Calculations on an O atom (bonded to 1 In, 1 Ga and 1 Zn; 3.12 Å from the defect) at interstitial H (charge -1; as a hydroxyl; nearest metals Ga at 2.4 Å, In at 2.6 Å, In at 2.7 Å, Ga at 2.7 Å and Ga at 2.9 Å) in amorphous InGaZnO4 of low density (5.53 g/cm³) with r2SCAN (remark: such values missed their lab check; a learned potential made the glass; metals trap two of the electrons, and in HSE06 such forms are almost never as stable as charge +1) yield a NQCC C_Q for ¹⁷O of -4.79 MHz and a quadrupolar asymmetry of 0.88.